At the r²SCAN with semicore states level, an O atom (bonded to 1 In, 1 Ga and 1 Zn at 1.82 to 2.07 Å) in amorphous indium gallium zinc oxide with an atomic ratio of In:Ga:Zn = 1:2:1 (defect-free quenched configuration #5) (remark: such values missed their lab check; a learned potential made the glass) shows a quadrupole coupling C_Q of ¹⁷O of 5.81 MHz.
According to CCSD(T)//ωB97X-D3(BJ), the gas-phase dissociative ionization e⁻ + PhCF3 → C7H4F3⁺ (SMILES FC(F)(F)c1[c]cccc1) + H + 2 e⁻ (parent molecule: trifluoromethylbenzene) has a thermochemical threshold energy at 0 K of 13.65 eV.
At the r²SCAN with HSE06 band edges level, a niobium dopant on a silicon site in zircon-type HfSiO4 (dopant-favourable growth limit, (Δμ_Nb, Δμ_Si) = (-1.35, -2.27) eV with respect to the elements) (remark: not converged with the cell's size; not checked against measurements) shows a formation energy with Fermi level at valence band top (charge +1) of -2.02 eV, a formation energy with Fermi level at valence band top (charge 0) of 2.82 eV, a formation energy with Fermi level at valence band top (charge -1) of 8.57 eV, a formation energy with Fermi level at valence band top (charge -2) of 15.21 eV, a formation energy with Fermi level at valence band top (charge -3) of 21.61 eV and a formation energy with Fermi level in mid gap of 1.60 eV.
At the rev-vdW-DF2 level, the dissociation of adsorbed CH3CNCH3 into adsorbed CH3CNCH2 and H on Ni/Si-terminated NiSi(010) (b < a < c setting) (remark: this method missed its lab check) shows an activation barrier from the adsorbed reactant of 0.87 eV.
According to HSE06-D3(BJ)//r²SCAN+rVV10, the reaction Y-O-H* + ZrCl4 → Y-O-ZrCl3* + HCl (next cycle's ligand exchange; following O-H* + YCp3 → O-Y(C5H5)2* + CpH and then O-Y(C5H5)2* + H2O → O-Y(C5H5)(OH)* + CpH and then O-Y(C5H5)(OH)* + H2O → O-Y(OH)2* + CpH; the grafted Y is bonded to three O and one OH of the surface) on SiO2(101) (α-cristobalite, 4.9 single silanols/nm²) (1.63 nm² supercell) (remark: a surface group had already gained or lost an atom, unlike in the equation; the starting fragment isn't quite the equation's) has a lowest unoccupied level of the slab (after the step, with any gaseous product gone, relative to vacuum) of -2.46 eV.
According to HISS, V_As near the In0.5Al0.5As/In0.5Ga0.5As(001) interface, with the In0.5Al0.5As pseudomorphic (depth in In0.5Al0.5As = 2.2 Å relative to interface 1, first-shell neighbours 2×Al, 2×In) (remark: one site in one model; a metastable level in HSE06; the same calculation in HSE06 missed its lab check) has a transition level above valence band of In0.5Ga0.5As (+3/+2) of 0.13 eV.
According to r²SCAN+rVV10, the reaction Al* + 3 F* + Al(CH3)3(g) → Al vacancy + AlF2(CH3)(g) + AlF(CH3)2(g) at a top Al atom (originally bonded to 6 F) on alpha-AlF3 (01-12), 6-fold coordinated site (1.92 nm² surface cell) (remark: this method missed its lab check on which materials etch) has an overall reaction energy per atom removed of 5.36 eV.
According to LAK on r²SCAN geometries, Si-site-doped SiGe (F-43m) with 3.7×10²⁰ O atoms per cm³ (1.56% of that sublattice) (ordered alloy, neutral dopants in a periodic supercell, undoped r2SCAN lattice parameters, 3m site symmetry, without SOC) (remark: not checked against measurements; another form is close in energy, and other methods may prefer it; one dopant per cell can't show mixed charge states) has a number of free carriers per dopant in the host's bands of 0.00.
According to PBEsol on HSE06 geometries, B on C's site next to Si on C's site in 4H-SiC [P63mc] (4H polytype, charge 0, spin 1/2, on the quasi-cubic site of C and the quasi-cubic site of C, about C1 symmetry, nucleus: Si with 4 Si at 2.16 to 2.20 Å, part of the defect, 2.95 Å from the atom with the most spin) has a net spin on the atom (in its Voronoi cell) of 0.164 electrons.
According to DFT-HSE06, a complex of a tantalum dopant on a hafnium site and a tin dopant on a hafnium site in baddeleyite-type HfO2 (overall spin moment 1 μB when the defect charge is 0, 0 μB when it is -1) (remark: one charge is never the lowest (negative U); such barriers missed their lab check, and real ones can be far lower) has a classical capture barrier from the configuration-coordinate curves (electron capture at charge 0) of 0.11 eV and a Marcus capture barrier (electron capture at charge 0) of 0.08 eV.
According to r²SCAN on HSE06 geometries, a complex of a silicon monovacancy and a phosphorus dopant on a silicon site in zircon-type ZrSiO4 (charge 0, spin 1/2, about Cs symmetry, nucleus: O with 1 O at 1.30 Å and 2 Zr at 2.15 to 2.85 Å, with the most spin, mean of 2 alike) (remark: in a test radical the isotropic part was over 25% off the all-electron value) has an isotropic ¹⁷O hyperfine coupling a of -64.8 MHz and an axial ¹⁷O hyperfine coupling b (A∥ = a + 2b) of -85.8 MHz.
At the RPBE//r²SCAN+rVV10 level, the etch step CF4(g) → CF3 (on 3 W) + F (on 1 W) (CF4 breaking its C-F bond) on clean tungsten-terminated WC(0001) surface (0.88 nm² surface cell) (remark: not checked against measurements) shows an activation barrier (from the adsorbed state) of 1.41 eV, a transition-state energy (relative to the separated reactants) of 1.57 eV, a reverse barrier of 1.87 eV and an overall barrier (largest rise from any state to a later one) of 1.57 eV.
At the transition-state theory with Eckart tunneling on ωB97M-V//ωB97X-D3(BJ) level, the gas-phase addition Mo((CH3)3CN)2Cl2 + HI → Mo((CH3)3CNH)((CH3)3CN)Cl2I (remark: not checked against measurements; may be far slower at low pressure) shows a log10 of the reaction probability per collision (100 °C, high-pressure limit) of -6.3, a log10 of the reaction probability per collision (200 °C, high-pressure limit) of -5.9, a log10 of the reaction probability per collision (300 °C, high-pressure limit) of -5.6 and a log10 of the reaction probability per collision (400 °C, high-pressure limit) of -5.4.
According to DFT-r2SCAN, interstitial O near the interface of Al2O3 on GaN(0001) (0.1 Å into the amorphous Al2O3 from interface 2, the N face, (000-1), of GaN against Al2O3, bonded to 3 Al at charge 0, bonded to 3 Al at charge -2, Fermi level at the VBM of GaN, against O2 molecules) (remark: one site in one model; includes a wider rearrangement of the stack; the defect moves or rebonds away from this site; not converged with the cell's size; its depth differs with its charge; not checked against measurements) has a formation energy (charge -1) of 1.54 eV and a formation energy (charge -2) of 2.17 eV.
According to PBEsol at r²SCAN's lattice, Na on Ga's site in wurtzite GaN [P63mc] (charge -2, C3v symmetry) has a mean distance from Na to 4 N neighbours (for the defect's Na) of 2.199 Å.
According to PBEsol on rescaled r²SCAN geometries, vacancy-trapped oxygen in Re [#194] (O coordinated by 3 Re) (remark: not checked against measurements) has a binding energy of interstitial O to the vacancy (positive if they attract, without zero-point energy) of 2.28 eV and a binding energy of interstitial O to the vacancy (positive if they attract, with zero-point energy from r2SCAN) of 2.32 eV.
At the DD-PBE0 on HSE06 geometries level, Co on Sn's site in rutile SnO2 [P42/mnm] (charge -1, spin 2, about D2h symmetry, nucleus: Co with 6 O at 2.01 to 2.04 Å, part of the defect and with the most spin) (remark: transition-metal guests' couplings missed their lab check; the orbital term is left out, and may be large) shows an isotropic ⁵⁹Co hyperfine coupling a of -172 MHz and an axial ⁵⁹Co hyperfine coupling b (A∥ = a + 2b) of 46.9 MHz.
According to PBEsol on rescaled r²SCAN geometries, an additional O atom in a-Ti35Si22N43 (single-cell result, rate-determining transition state of the easiest path percolating through the periodic cell, local environment Si 1.70, Ti 1.98, Ti 2.09 Å, without zero-point energy) (remark: not checked against measurements; a site's energy may be too low, if the glass itself settled; a cell of the glass isn't fully settled; the settled glass's own saddles weren't calculated, which makes the barrier unsure; a most stable site has a host atom moved to another place, and a lower one may have been missed; for H in metallic glasses such barriers are mostly above the measured ones; a learned potential made the glass) has an activation energy of diffusion of 2.44 eV.
At the rev-vdW-DF2 on r²SCAN+rVV10 geometries level, single V atom on S-deficient freestanding monolayer 1T-SnS2, with a closest pair of S atoms removed from the top and bottom surfaces (remark: the same calculation in r2SCAN+rVV10 missed its lab check; a lower state that displaces an atom of the sheet isn't counted) shows an energy relative to an adatom on the pristine sheet (at its deepest site) of -0.43 eV.
According to B2GP-PLYP-D3(BJ)//ωB97X-D3(BJ), the gas-phase dissociative ionization e⁻ + NbF5(NCMe) → NbF5⁺ + MeCN + 2 e⁻ (NCMe: acetonitrile) (remark: not checked against measurements) has a thermochemical threshold energy at 0 K of 14.14 eV.
According to r²SCAN+rVV10, an isolated W atom adsorbed on graphene at +3% biaxial strain (remark: functionals disagree on its spin) has a distance to the nearest C atom (at its lowest site) of 2.33 Å, a height above the clean surface's outermost atom (at its lowest site) of 2.26 Å, a Bader charge (at its lowest site) of 0.46 e and a magnitude of its Hirshfeld spin moment (at its lowest site) of 4.83 μB.
According to PW6B95-D3(BJ)//ωB97X-D3(BJ), the ligand redistribution MoH2Cl2(g) + BH3(g) → MoH3Cl(g) + BH2Cl(g) (remark: not checked against measurements; the saddle lies below the separated products) has an activation enthalpy at 298 K (from separated reactants, triplet path) of -37.6 kJ/mol.
According to r²SCAN ΔSCF, a complex of a sulfur dopant on a nitrogen site and a beryllium dopant on a boron site in cubic BN (charge 0, atom: Be with 3 N at 1.61 Å and 1 S at 1.85 Å, part of the defect) (remark: such values missed their lab check, which had only other elements) has a core-level Be 1s binding-energy shift (relative to Be on B's site at charge -1) of 0.81 eV.
At the RPBE + transition-state theory with a kT/h prefactor level, a regular Zr-O bond near the interface of orthorhombic Hf0.5Zr0.5O2(100) on amorphous SiO2 (0.6 Å into the orthorhombic Hf0.5Zr0.5O2 from interface 1, total charge 0, reaction: Zr-O + H2 → Zr-H + H-O) (remark: one path at one site in one model; not checked against measurements) shows a log10 of the zero-point-corrected forward rate per second (at 125 °C) of -9.6, a log10 of the zero-point-corrected forward rate per second (at 400 °C) of -0.1, a log10 of the zero-point-corrected reverse rate per second (at 125 °C) of 4.3 and a log10 of the zero-point-corrected reverse rate per second (at 400 °C) of 8.1.
At the r²SCAN on r²SCAN+rVV10 geometries level, a Cl atom (in AlCl2; bonded to Al; accepting an H bond from N; one of 2 alike) of the adsorbed product of the step N-H* + AlCl3 → N-AlCl2* + HCl on TiN(111) with a full NH adlayer extending the nitrogen sublattice (at a coverage of 1.08/nm²) (remark: an idealized termination; the product may have lower forms) shows a Bader charge of Cl (ground state) of -0.81 e, a Bader charge of Cl (with the core hole, counting its charge) of -0.03 e, an adsorbate's gain of Bader electrons with the core hole (which overstates the charge transfer) of 0.27 and a range of the initial-state Cl 2p3/2 shifts over the like atoms (highest less lowest) of 0.13 eV.
According to DFT-r2SCAN, an O vacancy with added Cl near the interface of Al2O3 on As-terminated In0.5Ga0.5As(001) (1.0 Å into the amorphous Al2O3 from interface 1, the upper As-terminated (001) face of In0.5Ga0.5As against Al2O3) (remark: one site in one model; includes a wider rearrangement of the stack; not checked against measurements) has a passivation reaction energy (negative if exothermic) exchanging atoms with Cl2 molecules (Fermi level at mid-gap of In0.5Ga0.5As) of -1.10 eV and a passivation reaction energy (negative if exothermic) from HCl, releasing 1/2 H2 (Fermi level at mid-gap of In0.5Ga0.5As) of -0.13 eV.
According to DFT-r2SCAN, an O atom (bonded to 1 In and 2 Ga; 3.33 Å from the defect) at an O vacancy with one H 4.6 Å away (charge +1; as H on metal; the missing O was bonded to 1 In and 3 Zn; the metals nearest to the vacant site are Zn at 1.9 Å, Zn at 2.3 Å, In at 2.6 Å, Zn at 2.9 Å and Ga at 3.2 Å) in melt-quenched amorphous InGaZnO4 (quench rate 270 K/ps) (remark: not checked against measurements; a learned potential made the glass; includes a lasting rearrangement of the glass; without the cell's charged background, about 0.2 eV higher per unit of positive charge; with the core hole its sign may differ) has an initial-state O 1s binding-energy shift (relative to its element's mean in the defect-free film) of -0.55 eV and an initial-state O 1s binding-energy shift (relative to the same atom without the defect) of -0.34 eV.
According to r²SCAN+rVV10, a surface O atom (bonded to 2 H and Al; donating an H bond to O; level with the adsorbate-free surface's top heavy atom) beside intact adsorbed SiH2Cl2 on (3OH + H2O)/AlN(0001) with one adsorbate on each top-layer Al (at a coverage of 1.00/nm²) (remark: the slab has an unscreened polarization field; the surface is metastable, as it has a lower form; at best metastable, as a reacted form is lower; a bond of the surface opens) has a shortest bond length O-H of 0.98 Å, a longest bond length O-H of 1.04 Å, a bond length O-Al of 1.83 Å and a hydrogen-bond length from H to its acceptor (donated to O) of 1.50 Å.
According to LAK on r²SCAN geometries, an O atom (bonded to 2 In and 2 Zn; 2.71 Å from the defect) at an O vacancy holding one H (charge +1; as H on metal; the missing O was bonded to 1 In and 3 Zn; nearest metals In at 1.8 Å, Zn at 2.1 Å, Zn at 2.2 Å, Zn at 2.2 Å and In at 3.3 Å) in amorphous In-Zn mixed oxide with a molar In-to-Zn ratio of 1:3 (remark: such values missed their lab check; a learned potential made the glass) has a quadrupole coupling C_Q of ¹⁷O of -2.10 MHz.
At the r²SCAN with half a core hole level, an O atom (neighbours Ga at 1.85 Å (which has 4 O), Zn at 1.87 Å (4 O), In at 2.21 Å (5 O)) in amorphous indium gallium zinc oxide with an atomic ratio of In:Ga:Zn = 2:1:3 (defect-free quenched configuration #1, spectral broadening 1 eV, measured ZnO peak used as the energy calibration standard) (remark: not checked against measurements; a learned potential made the glass) shows a peak cross-section of the O K-edge absorption (1st of 3 peaks) of 0.85 Mb, a peak cross-section of the O K-edge absorption (2nd of 3 peaks) of 1.05 Mb and a peak cross-section of the O K-edge absorption (3rd of 3 peaks) of 0.93 Mb.
At the LAK with a full core hole on r²SCAN geometries level, an O atom (neighbours Ga at 1.83 Å (which has 4 O), Ga at 1.99 Å (5 O), Zn at 2.09 Å (4 O); 3.23 Å from the defect) at an O vacancy (charge 0; the missing O was bonded to 2 Ga and 1 Zn; nearest metals Zn at 1.3 Å, Ga at 1.5 Å, Ga at 2.9 Å, Ga at 3.2 Å and Ga at 3.3 Å) in amorphous indium gallium zinc oxide with an atomic ratio of In:Ga:Zn = 1:4:1 (1 eV line broadening, absolute energy scale set by the measured peak of ZnO) (remark: not checked against measurements; a learned potential made the glass) shows a peak cross-section of the O K-edge absorption (1st of 3 peaks) of 1.26 Mb, a peak cross-section of the O K-edge absorption (2nd of 3 peaks) of 0.56 Mb and a peak cross-section of the O K-edge absorption (3rd of 3 peaks) of 0.54 Mb.
According to DFT-r2SCAN, an O atom (bonded to 3 In; to 4 In without the defect; 3.77 Å from the defect) at an O vacancy (charge +2; the missing O was bonded to 3 In and 1 Zn; nearest metals Zn at 1.8 Å, In at 2.5 Å, In at 2.7 Å, In at 2.7 Å and Zn at 3.0 Å) in amorphous In-Zn mixed oxide with a molar In-to-Zn ratio of 1:1 (remark: not checked against measurements; a learned potential made the glass; includes a lasting rearrangement of the glass; without the cell's charged background, about 0.2 eV higher per unit of positive charge; with the core hole its sign may differ) has an initial-state O 1s binding-energy shift (relative to its element's mean in the defect-free film) of -0.16 eV and an initial-state O 1s binding-energy shift (relative to the same atom without the defect) of -0.41 eV.